DFT results

SnNb2GaSb2 (P-4m2)
functional: HSE06
lowest Γ-point phonon frequency excluding acoustic modes (imaginary reported as negative): 95.57 cm^-1

LaTlS2 (R-3m)
functional: vdW-DF3-opt1
lowest Γ-point phonon frequency excluding acoustic modes (imaginary reported as negative): 46.49 cm^-1

ordered Ga0.2Al0.8N (I-4), under 2.5 GPa
functional: PBEsol
lowest Γ-point phonon frequency excluding acoustic modes (imaginary reported as negative): 247.3 cm^-1
mean phonon thermal conductivity κph at a temperature of 300 K: 100.3 W/m·K
lattice thermal conductivity perpendicular to the c axis at 300 K: 103.1 W/m·K
c-axis component of the lattice thermal conductivity tensor at 300 K: 94.81 W/m·K
average lattice thermal conductivity of the isotopically pure crystal at 300 K: 103.7 W/m·K

LaAu2Sn2 (I4/mmm)
functional: MACE-MPA-0 (machine-learned potential)
lowest Γ-point phonon frequency excluding acoustic modes (imaginary reported as negative): -43.21 cm^-1

Al5NP4 (Imm2)
functional: PET-MAD-S 1.6 (machine-learned potential)
lowest Γ-point phonon frequency excluding acoustic modes (imaginary reported as negative): 122.2 cm^-1
mean phonon thermal conductivity κph at a temperature of 300 K: 28.07 W/m·K
average lattice thermal conductivity of the isotopically pure crystal at 300 K: 28.08 W/m·K

MgVGe (P4/nmm), under 4 GPa
functional: HSE06
lowest Γ-point phonon frequency excluding acoustic modes (imaginary reported as negative): 132.8 cm^-1

Ag2Cu3Al2 (C2/m), [001] axis strained uniaxially by -1%
functional: r2SCAN
lowest Γ-point phonon frequency excluding acoustic modes (imaginary reported as negative): 77.31 cm^-1

Cu2HgSnS4 (I-42m), -1.5% (001) biaxial strain
functional: r2SCAN
lowest Γ-point phonon frequency excluding acoustic modes (imaginary reported as negative): 44.33 cm^-1